{"compound": "α-quartz germanium dioxide", "space_group": "#152", "system": "H interstitial, net spin moment: 1 μB for charge 0, 0 μB for charge -1", "method": "DFT-r2SCAN", "remark": "one charge is never the lowest (negative U); this method missed its lab check", "(−/0) thermodynamic transition level above the valence band edge [eV]": 3.51, "(−/0) thermodynamic transition level below the conduction band edge [eV]": 0.71}
{"compound": "hafnium oxide", "space_group": "#29", "system": "N–La defect pair (N_O–La_Hf), charge state +2, 3-fold coordinated O site, C1 symmetry", "method": "DFT-r2SCAN", "mean N–O distance (defect N to 2 O neighbours) [Å]": 1.463, "net μ_spin [μ_B]": 0}
{"compound": "Mg substituting for Rh at the Σ3 (111)[1-10] symmetric tilt grain boundary in CsCl-type RhAl", "system": "one solute atom per 0.61 nm²", "method": "DFT-PBEsol", "remark": "not checked against measurements; the solute relaxes over 1 Å off that site", "min E_seg vs. substitutional solute in bulk RhAl (E_seg < 0: segregation favored) [eV]": -1.46}
{"compound": "anatase TiO2", "space_group": "I41/amd", "system": "Al on Ti's site next to N on O's site, charge +1, spin 1/2, about Cs symmetry, nucleus: Ti with 5 O at 1.87 to 2.02 Å and 1 N at 1.95 Å, 1.95 Å from the atom with the most spin", "method": "PBEsol on HSE06 geometries", "A_iso(⁴⁷Ti) [MHz]": 5.00, "dipolar hyperfine constant T for ⁴⁷Ti (A∥ = a_iso + 2T) [MHz]": 1.00, "e²qQ/h of ⁴⁷Ti [MHz]": 31.3, "Voronoi spin population of the atom [electrons]": 0.034}
{"compound": "bare a-Al2O3", "system": "surface O atom (bonded to 3 Al; 1.3 Å below the adsorbate-free surface's top heavy atom) beside intact adsorbed RuCp2, adsorbed at a surface density of 0.90 × 10¹⁴ per cm²", "method": "r²SCAN on r²SCAN+rVV10 geometries", "remark": "one small patch, and a learned potential made the glass; a bond of the surface opens", "Bader charge on O in the ground state [e]": -1.66, "Q_Bader of O (final state, incl. core-hole charge) [e]": -0.94}
{"compound": "amorphous multicomponent oxide with In, Ga and Zn cations in a mole ratio of 1:4:1", "system": "O atom (bonded to 2 Ga and 1 Zn; 3.23 Å from the defect) at an O vacancy (charge +2; the missing O was bonded to 2 Ga and 1 Zn; nearest metals Ga at 2.3 Å, Zn at 2.4 Å, Ga at 2.6 Å, Ga at 3.5 Å and Ga at 3.6 Å)", "method": "DFT-r2SCAN", "remark": "not checked against measurements; a learned potential made the glass; without the cell's charged background, about 0.2 eV higher per unit of positive charge; with the core hole its sign may differ", "O 1s binding energy shift in the initial-state approximation, relative to the O mean in the pristine film [eV]": -0.30, "initial-state O 1s core-level binding energy shift relative to the same atom in the defect-free structure [eV]": 0.09}
{"compound": "diamond cubic silicon", "space_group": "#227", "system": "substitutional W, 1 × 10²⁰ cm⁻³ defects in the -1 charge state, 1 unpaired electron each, excluding scattering by free carriers", "method": "r²SCAN + T-matrix and Boltzmann transport", "remark": "this method missed its lab check on dopants that give free carriers; leaves out scattering by the defect's spin or reorientation; sensitive to a small gap between the defect's levels", "relative reduction in κph (300 K) [%]": 67, "1/κ_defective − 1/κ_pristine at 300 K [m K/kW]": 12}
{"compound": "CH3CNCH3 adsorbed on the Al-terminated NiAl(100) surface", "method": "rev-vdW-DF2", "remark": "this method missed its lab check", "E_form (ref. CH4(g), NH3(g), H2(g)) [eV]": 1.33}
{"compound": "chemisorbed B on stepped Ru(10-15)", "system": "1.0 B atoms per nm², energetically preferred site", "method": "r²SCAN+rVV10 on rescaled rev-vdW-DF2 geometries", "remark": "the same calculation in rev-vdW-DF2 missed its lab check on pure metals", "reaction energy ΔE of BH3(g) → B(ads) + 3/2 H2(g) (ΔE < 0 exothermic) [eV]": -1.95}
{"compound": "α-quartz silica", "space_group": "#154", "system": "Li–Ga defect pair (Li_i–Ga_Si), charge +1, spin 1/2, about C1 symmetry, nucleus: O with 1 Si at 1.70 Å and 1 Ga at 1.93 Å, with the most spin", "method": "DFT-HSE06", "remark": "HSE06, which gave the structure, may spread the hole too far", "p-projected spin magnetization within the atom's PAW sphere [electrons]": 0.666}
{"compound": "amorphous Ga-Zn-O with Ga:Zn = 5:1", "system": "11 non-hydroxyl O atoms (those within 4 Å of the defect) at interstitial H (charge -1; as a hydroxyl; nearest metals Ga at 2.2 Å, Zn at 2.5 Å, Ga at 2.5 Å, Ga at 2.7 Å and Ga at 3.1 Å)", "method": "DFT-r2SCAN", "remark": "not checked against measurements; a learned potential made the glass; metals trap two of the electrons; includes a lasting rearrangement of the glass; without the cell's charged background, about 0.2 eV higher per unit of positive charge", "initial-state contribution to the mean oxygen 1s binding-energy shift from the same atoms in the absence of the defect [eV]": -0.22}
{"compound": "V_Ga close to the coherent Al0.25Ga0.75N/GaN(0001) heterointerface, Al0.25Ga0.75N strained to GaN", "system": "1.0 Å into the Al0.25Ga0.75N from interface 2, the N-face (000-1) of GaN against Al0.25Ga0.75N, site bonded to 4 N", "method": "DFT-HSE06", "remark": "one site in one model; a metastable level; a broken-symmetry spin state; this method missed its lab check", "ε(+1/0) − E_VBM, GaN [eV]": 0.67, "Ec − E(+1/0), GaN [eV]": 2.54, "ε(+1/0) − E_VBM, Al0.25Ga0.75N [eV]": 0.89, "Ec − E(+1/0), Al0.25Ga0.75N [eV]": 2.83}
{"compound": "zinc-blende indium phosphide", "space_group": "#216", "system": "Be substituting for In, ground-state structure at each charge state q", "method": "DD-r²SCAN", "isotropic elastic dipole in charge state -1 with the Fermi level at the VBM (positive for lattice expansion) [eV]": -11.0}
{"compound": "amorphous In-Ga-O with In:Ga = 1:5", "system": "O atom (bonded to 3 Ga; 3.16 Å from the defect) at an O vacancy (charge 0; the missing O was bonded to 3 Ga; nearest metals Ga at 1.7 Å, Ga at 2.2 Å, Ga at 2.2 Å, Ga at 3.4 Å and Ga at 3.5 Å)", "method": "DFT-r2SCAN", "remark": "not checked against measurements; a learned potential made the glass; includes a lasting rearrangement of the glass; with the core hole its sign may differ", "O 1s binding energy shift in the initial-state approximation, relative to the O mean in the pristine film [eV]": 0.23, "initial-state O 1s core-level binding energy shift relative to the same atom in the defect-free structure [eV]": 0.35}
{"compound": "the reaction Mo(CH2CHCH2)Cp(CO)2* + O* → Mo(CH2CHCH2)Cp(CO)* + CO2* on Mo(321) precovered with 10.8 O per nm²", "system": "1.67 nm² cell", "method": "harmonic transition-state theory on rev-vdW-DF2", "remark": "this method missed its lab check on clean surfaces' barriers; an adsorbed state may be short-lived; it may split as it lands; the barrier may be far too high, as the path may not begin at the reactant's lowest pose; the layer rearranges into a higher form than its reference, and a lower one may exist; only an estimate, as no saddle converged; may be too fast, as any rise to the separated fragments isn't counted", "log10 of the site-normalized forward rate constant in s⁻¹ at unit coverages, 200 °C": -13.9, "log10 of the site-normalized forward rate constant in s⁻¹ at unit coverages, 300 °C": -9.4, "log10 of the site-normalized forward rate constant in s⁻¹ at unit coverages, 400 °C": -6.3}
{"compound": "4H-SiC", "space_group": "P63mc", "system": "Cl on C's site next to vanadium (V, which isn't a vacancy) on Si's site, 4H polytype, charge -1, spin 3/2, on the hexagonal site of C and the hexagonal site of Si, about Cs symmetry, nucleus: Si with 4 C at 1.84 to 1.91 Å, 2.78 Å from the atom with the most spin", "method": "DD-PBE0 on HSE06 geometries", "Voronoi spin population of the atom [electrons]": 0.069}
{"compound": "beta-Ga2O3", "space_group": "C2/m", "system": "In on Ga's site next to Mg on Ga's site, charge 0, spin 1/2, on the Ga site with 6 O at a mean 2.00 Å and the Ga site with 6 O at a mean 2.00 Å, about C1 symmetry, nucleus: Ga with 6 O at 1.93 to 2.09 Å, 2.09 Å from the atom with the most spin", "method": "PBEsol on HSE06 geometries", "CQ(⁶⁹Ga) [MHz]": 14.2, "Voronoi spin population of the atom [electrons]": -0.004}
{"compound": "amorphous multicomponent oxide with In, Ga and Zn cations in a mole ratio of 3:2:1", "system": "In atom (bonded to 5 O; to 6 O without the defect; 3.88 Å from the defect) at an O vacancy (charge +2; the missing O was bonded to 1 In, 1 Ga and 1 Zn; nearest metals Ga at 2.1 Å, Zn at 2.1 Å, In at 2.2 Å, Ga at 3.1 Å and Ga at 3.3 Å)", "method": "LAK on r²SCAN geometries", "remark": "such values missed their lab check, which had only other elements; a learned potential made the glass", "¹¹⁵In quadrupolar coupling constant C_Q [MHz]": -116}
{"compound": "aluminum", "space_group": "#225", "system": "H_i-N_i defect pair, supercell of 108 sites, d(H–N) = 3.36 Å, no host neighbors in common, CN(H–Al) = 4, CN(N–Al) = 4", "method": "RPBE on rescaled r²SCAN geometries", "remark": "not checked against measurements", "binding energy (positive for attraction) [eV]": 0.027}
{"compound": "IGZO", "space_group": "#10", "system": "vanadium substituting for Ga, Ga and Zn ordered in rows, charge 0, spin 1, about Cs symmetry, nucleus: In with 6 O at 2.15 to 2.21 Å, 3.63 Å from the atom with the most spin, mean of 2 alike", "method": "PBEsol on HSE06 geometries", "remark": "the isotropic part lacks core polarization", "A_iso(¹¹⁵In) [MHz]": 74.0, "¹¹⁵In dipolar hyperfine coupling T (A∥ = A_iso + 2T) [MHz]": 1.00}
{"compound": "fluorinated bixbyite In2O3(111) at 10.1 F/nm²", "system": "etch step *InF3 + *O + HF(g) + HF(g) → *InF3-F + *O-H + HF(g) (HF splitting its H-F bond over InF3 and O, with a second HF as the proton's relay), at a site with one In that starts bonded to O at 2.09, O at 2.17, O at 2.29, F at 2.11, F at 2.16 and F at 2.24 Å, 1.78 nm² cell", "method": "rev-vdW-DF2//r²SCAN+rVV10", "remark": "not checked against measurements; a surface atom is also pulled from its site; the surface has many forms, and lower ones may exist", "net energy change from isolated reactants to isolated products [eV]": -0.14, "ΔE_rxn from isolated reactants to adsorbed products (before desorption) [eV]": -0.59, "desorption energy E_des of the volatile product [eV]": 0.45}
{"compound": "aqueous reaction of HF with Hf(OH)3-NH2 (a model cluster for the oxidised surface of hafnium nitride) that breaks the Hf–N bond", "system": "pathway with the entering group first bound to the metal, at 1 M etchant with 3 more explicit waters", "method": "ωB97M-V/SMD//B3LYP-D4", "remark": "this method missed its lab check; includes the metal's uptake of water; the metal may hold too few waters", "E_elec(RC) rel. to isolated reactants [kJ/mol]": -200.6, "TS1 electronic energy relative to the free reactants (Hf-F bond forms) [kJ/mol]": -172.2, "ΔEel of the intermediate vs. separated reactants (scissile bond intact, new non-aqua ligand on the metal) [kJ/mol]": -235.2, "electronic energy change from the isolated reactants to transition state 2 (Hf-N bond dissociation) [kJ/mol]": -194.6, "electronic energy of the post-reactive complex measured from the reactants at infinite separation [kJ/mol]": -230.2}
{"compound": "zirconium diboride", "space_group": "#191", "system": "Au interstitial", "method": "DFT-r2SCAN", "remark": "not checked against measurements; may not be converged with the cell's size; it pushes an atom of B off its site", "heat of solution of Au from bulk gold [eV]": 8.85}
{"compound": "inward diffusion of F at the Si-terminated C49-TiSi2(021) surface", "system": "axes a < c < b, 1.2 F atoms/nm², from its most stable site on the surface to that up to 2.37 Å deep", "method": "rev-vdW-DF2", "remark": "not checked against measurements; the real surface would probably be partly covered by its own adatoms", "overall electronic energy barrier (w/o ZPVE) [eV]": 3.21, "ZPE(TS) − ZPE(IS) [eV]": -0.01, "kinetic prefactor (300 °C) [s⁻¹]": 3.4e+12}
{"compound": "elementary step CO* → C* + O* on a CoSi(100) slab exposing both Co and Si and precovered with 3.4 CO/nm²", "system": "supercell area of 1.17 nm²", "method": "r²SCAN+rVV10//rev-vdW-DF2", "remark": "the same calculation in rev-vdW-DF2 missed its lab check on clean surfaces' barriers; the surface itself rearranges; the energy of spin polarization is rev-vdW-DF2's; the slab's lower magnetic state isn't used", "activation energy of the reverse reaction from the separately adsorbed products [eV]": 1.32}
{"compound": "Si2H6 adsorbed on Si-terminated Mo3Si(110) precovered with 8.9 Si per nm²", "system": "1.35 nm² cell", "method": "RPBE//rev-vdW-DF2", "remark": "the same calculation in rev-vdW-DF2 missed its lab check on clean surfaces; an adsorbate has partly split; it binds differently on the clean surface", "change in E_ads with respect to the pristine surface (positive = less strongly bound) [eV]": 1.04}
{"compound": "vacancy on the Si sublattice near the nitrided SiO2/4H-SiC interface on the polar faces", "system": "3.2 Å deep on the 4H-SiC side of interface 1, nitrided SiO2/Si-face 4H-SiC(0001)", "method": "TASK", "remark": "one site in one model; a metastable level in HSE06; the same calculation in HSE06 missed its lab check", "(-1/-2) charge transition level above the VBM of 4H-SiC [eV]": 1.65}
{"compound": "monoclinic arsenic triselenide", "space_group": "#14", "system": "Nb substituting for As, 4e Wyckoff site, 3 Se neighbours, mean distance 2.43 Å", "method": "DD-RSH-CAM", "nearest-neighbour Nb–Se distance, charge state -2 [Å]": 2.36, "displacement of Nb from the lattice site in charge state -2 [Å]": 1.30}
{"compound": "InGaAs2", "system": "Ga PKA, single 17.2 eV PKA trajectory in CuAu-ordered zinc blende, 144-atom cell, T = 0 K, struck atom bonded to 4 As, kicked about 3° off [100] and 51° from the nearest bond, line passing 1.9 Å from the As atom 4.5 Å ahead", "method": "DFT-r2SCAN", "remark": "not checked against measurements", "excess energy of the relaxed damaged cell over the undamaged cell [eV]": 4.74}
{"compound": "Si0.5Ge0.5(100)-(2×1), with one Cl on each dimer atom", "system": "N atom (bonded to 2 C and Hf; one of 3 alike) of intact adsorbed Hf(NMe2)4, coverage 0.82 per nm²", "method": "r²SCAN ΔSCF on r²SCAN+rVV10 geometries", "remark": "not checked against measurements; one random arrangement of the alloy; at best metastable, as a reacted form is lower", "N 1s core-level shift with respect to N bound to 2 C and Hf in gas-phase Hf(NMe2)4 [eV]": 0.19, "N 1s binding-energy shift excluding final-state relaxation (reference: N bonded to 2 C and Hf in the gas-phase Hf(NMe2)4 precursor) [eV]": 1.38, "core-hole screening contribution to the N 1s core-level shift with respect to N bound to 2 C and Hf in gas-phase TDMAH [eV]": -1.19}
{"compound": "amorphous In-Ga-Zn oxide (In:Ga:Zn = 2:3:1)", "system": "O atom (bonded to 2 In and 1 Ga; 3.45 Å from the defect) at an O vacancy (charge 0; the missing O was bonded to 1 In and 2 Ga; nearest metals Ga at 1.6 Å, In at 1.7 Å, Ga at 2.2 Å, Zn at 2.9 Å and In at 3.1 Å)", "method": "DFT-r2SCAN", "remark": "such values missed their lab check; a learned potential made the glass", "electric quadrupole coupling constant C_Q of the O-17 nucleus [MHz]": 5.80, "η (EFG)": 0.52}
{"compound": "Cu_In + H near the interface of amorphous HfO2 on amorphous In2O3", "system": "3.2 Å into the a-In2O3 from interface 1", "method": "DFT-r2SCAN", "remark": "one site in one model; one charge is only metastable; the glass itself may hold the carrier; includes a wider rearrangement of the stack; involves a charge at which the stack's own anions bond to each other; its depth differs with its charge; not checked against measurements", "(+3/+2) charge transition level above the a-In2O3 VBM [eV]": 1.22}